First-principles data

crystal	symmetry	system	functional	remark	result
Ga4NP3	Pmm2	Si substituting for P (site 1 of 2), 1 in 12	PBEsol	-	density of states within about 0.4 eV of the Fermi energy 0.142 states/eV per atom
monoclinic La4RuAu	C2/c, #15	-	PBEsol	-	volume per atom 27.9 Å³/atom
orthorhombic ZrF4	Ccce, #68	-	AM05	-	calculated band gap 5.50 eV
Sn2GeSiO8	Imm2	-	rigid-ion Morse (force field)	-	lowest q = 0 optical phonon frequency ν_opt (minus sign if imaginary) -120.4 cm-1
tetragonal CuAgB2Se4	I-4, #82	-	r2SCAN	-	ΔH_f -0.13 eV atom⁻¹
monoclinic Cs2Ge3Te5	C2/m, #12	strontium dopant on a cesium site, sublattice concentration 1/6	r2SCAN+rVV10	doubtful: it includes the strain energy of another functional's geometry	substitutional energy -0.92 eV
In3AlN3As	P3m1	S substituting for As, 1 in 4	AM05	doubtful: it includes the strain energy of another functional's geometry	substitutional energy -1.56 eV
tetragonal LaCoAs2	P4/nmm, #129	neutral arsenic-on-cobalt antisite, cell size N_atoms = 32	PBEsol	-	density of states within about 0.4 eV of the Fermi energy 0.628 states/eV per atom; spin polarization around the Fermi energy 4.24 %; total magnetic moment per cell 1.94 μ_B; largest on-site spin moment 0.478 μ_B
trigonal Mg3Pd4Al2(10-10) slab	P-3m1, #164	11.3 Å thick layer	SevenNet-0 (machine-learned potential)	-	surface energy per unit area 1.16 J/m^2
tetragonal LaRuIrP2(100) slab	P4/nmm, #129	4.2 Å thick layer	r2SCAN	-	calculated band gap 0.00 eV
monoclinic AgBiW2O8	C2/m, #12	neutral oxygen vacancy defect (site 1 of 5), cell size N_atoms = 24	CAM-B3LYP	-	calculated largest energy gap near the Fermi level 5.016 eV; calculated gap between the highest occupied and lowest unoccupied levels 5.016 eV
tetragonal BaCrS2	P4/nmm, #129	copper dopant on a chromium site, sublattice concentration 1/8	r2SCAN+rVV10	-	substitutional energy 0.78 eV
tetragonal Fe2Pt2Ni3	I4/mmm, #139	-	PBEsol	-	polycrystalline shear wave velocity 2.465 km/s; Debye characteristic temperature from elastic data 358.4 K
Pd8In	I4/mmm	-	BEEF-vdW	-	density of states within about 0.2 eV of the Fermi energy 1.160 states/eV per atom
monoclinic Nb6C5	C2/m, #12	vanadium dopant on a niobium site (site 1 of 2), sublattice concentration 1/18	r2SCAN+SOC	-	density of states within about 0.4 eV of the Fermi energy 0.354 states/eV per atom
hexagonal BaCuBi(11-20) slab	P-6m2, #187	9.3 Å thick layer	HSE06	-	calculated min. direct gap 0.784 eV
trigonal Ni7Cu2(11-20) slab	P-31m, #162	4.3 Å thick layer	HSE06	doubtful: it includes the strain energy of another functional's geometry	surface energy per unit area 1.53 J/m^2
trigonal MnFeSi	P3m1, #156	neutral iron vacancy defect (next to 2 Mn and 6 Si), cell size N_atoms = 36	r2SCAN+rVV10	not the ground state; doubtful: the moment doesn't fit the electron count, so bands are partly filled on this k-mesh	total magnetic moment per cell 16.94 μ_B; largest on-site spin moment 2.920 μ_B
trigonal In5Ga3As8	P3m1, #156	-	r2SCAN	-	lattice constant a 8.386 Å; unit-cell edge length c 6.907 Å
tetragonal Sc5Cu4Al	P4/mmm, #123	-	PET-MAD-S 1.6 (machine-learned potential)	-	volume per atom 17.5 Å³/atom
tetragonal Cu4Al	I4/m, #87	-	rev-vdW-DF2	doubtful: it includes the strain energy of another functional's geometry	ΔH_f -0.15 eV atom⁻¹
HfTi4N4	I4/m	-	HSE06	-	density of states within about 0.2 eV of the Fermi energy 0.379 states/eV per atom
Zr2CoRuSi2	C2/m	-	r2SCAN+rVV10	-	calculated band gap 0.00 eV
triclinic BaSn2Te3	P-1, #2	-	PET-OMAD-S (machine-learned potential)	-	volume per atom 35.2 Å³/atom
tetragonal Ca4InSb	P4/mmm, #123	-	PET-MAD-S 1.6 (machine-learned potential)	without LO-TO splitting	highest Γ-point phonon frequency 199 cm-1
Ti2CuSn	P4/mmm	Pd substituting for Cu, 1 in 8	PBEsol	-	density of states within about 0.4 eV of the Fermi energy 1.028 states/eV per atom
hexagonal CrRh5	P-62m, #189	-	r2SCAN	-	lattice constant a 4.654 Å; unit-cell edge length c 4.262 Å; density 11.77 g/cm^3; average nearest-neighbour interatomic distance 2.628 Å; minimum interatomic distance 2.621 Å
monoclinic Hf3ZrC2N2	C2/m, #12	-	PBEsol	-	density of states within about 0.4 eV of the Fermi energy 0.231 states/eV per atom
rhombohedral MgCdZn2O4	R3m, #160	neutral oxygen vacancy defect (next to 1 Cd and 3 Mg), cell size N_atoms = 32	HSEsol	-	calculated largest energy gap near the Fermi level 1.992 eV; calculated gap between the highest occupied and lowest unoccupied levels 1.992 eV
rhombohedral YTi6Sn4(10-11) slab	R-3m, #166	9.6 Å thick layer	PBEsol	-	workfunction 3.91 eV
orthorhombic TaIrSi	Pnma, #62	tungsten dopant on a tantalum site, sublattice concentration 1/8	r2SCAN	-	density of states within about 0.4 eV of the Fermi energy 0.316 states/eV per atom
tetragonal Mn7PdN2	P4/mmm, #123	chlorine dopant on a nitrogen site, sublattice concentration 1/8	r2SCAN	doubtful	substitutional energy 3.01 eV